gas-phase ion-pair formation e⁻ + RuCpEt → RuCp⁺ + C2H5⁻ + e⁻; CCSD(T)//ωB97X-D3(BJ) (remark: not checked against measurements; some of this molecule's thresholds have a large triples correction); thermochemical reaction threshold ΔE(0 K) 9.18 eV
(0001)-oriented α-phase Al2O3 (initially adsorbate-free) with 2 Cl substituted per O removed, at 5.1 O removed per nm², reaction O(surface) + 2 HCl(g) → 2 Cl(surface) + H2O(g), 1.37 nm² cell; RPBE//r²SCAN+rVV10 (remark: not checked against measurements; a rebuilt layer, which a real surface needn't reach); average reaction energy from 2.9 per nm² to this coverage 0.55 eV